The Sc_Mg–Li_Mg complex in magnesia (space group Fm-3m) (charge +1, spin 1/2, about Cs symmetry, nucleus: O with 6 Mg at 2.08 to 2.13 Å, 2.94 Å from the atom with the most spin, mean of 2 alike) was studied in DFT-HSE06 (remark: HSE06, which gave the structure, may spread the hole too far), where its isotropic ¹⁷O hyperfine coupling a equals -1.47 MHz, its axial ¹⁷O hyperfine coupling b (A∥ = a + 2b) equals -5.21 MHz, its quadrupole coupling eQVzz/h of ¹⁷O equals -0.72 MHz, its field-gradient asymmetry η equals 0.48, its net spin on the atom (in its Voronoi cell) equals 0.029 electrons and its net p spin on the atom (in its PAW sphere) equals 0.026 electrons.
Within DD-PBE0 on HSE06 geometries, the V_O–Ti_Zr complex in monoclinic zirconium oxide (space group P2_1/c) (charge -1, spin 1/2, on the O site with 3 Zr at a mean 2.09 Å, about C1 symmetry, nucleus: O with 3 Zr at 2.11 to 2.22 Å and 1 Ti at 2.22 Å, 2.22 Å from the atom with the most spin) is found to have an isotropic ¹⁷O hyperfine coupling a of -0.53 MHz, an axial ¹⁷O hyperfine coupling b (A∥ = a + 2b) of -2.28 MHz, a quadrupole coupling eQVzz/h of ¹⁷O of -0.64 MHz and a net spin on the atom (in its Voronoi cell) of 0.020 electrons.